DFT results

At the DFT-PBE level, ordered Mg0.5Hg1.5GeSe4 (space group No. 5) (under biaxial strain of +0.8% in the (001) plane) shows an electron effective mass of 0.09 m₀. At the DFT (r2SCAN) level, ordered W0.5Mo0.5GeSi (space group No. 8) shows a near-Fermi-level density of states (DOS, window half-width ≈ 0.4 eV) of 0.136 states/eV per atom. At the DFT-PBEsol level, Hf2ZrGeO8 (space group No. 8) (at the lattice parameters of Hf2TiGeO8) shows an electron effective mass of 0.90 m₀. According to DFT-PBEsol, MgSnO2 (space group No. 123) has a near-Fermi-level density of states (DOS, window half-width ≈ 0.2 eV) of 0.089 states/eV per atom.